DFT results

compound, system, theory, remark, result
ZnO, "complex formed by an oxygen vacancy defect and substitutional sulfur on the oxygen site (VO–SO), spin-1/2 center with charge +1, near-Cs symmetry", DD-PBE0 on HSE06 geometries, this charge is never the stable one, net spin magnetization summed over all O sites 0.30 electrons; net spin magnetization summed over all S sites 0.05 electrons; net spin magnetization summed over all Zn sites 0.65 electrons
rutile SnO2, "substitutional rhodium on the tin site (RhSn), charge state +1, spin S = 1, roughly D2h local symmetry", DD-PBE0 on HSE06 geometries, -, net spin magnetization summed over all O sites 0.85 electrons; net spin magnetization summed over all Rh sites 1.17 electrons; net spin magnetization summed over all Sn sites -0.01 electrons